P_C defect near the polar-face SiO<sub>2</sub>/4H-SiC interface, 3.8 Å into the 4H-SiC from interface 1, the Si face, (0001), of 4H-SiC against SiO2 / HSE06 hybrid DFT (remark: one site in one model; shallow levels aren't counted) / stable charge state q for all Fermi levels in the 4H-SiC gap 1 e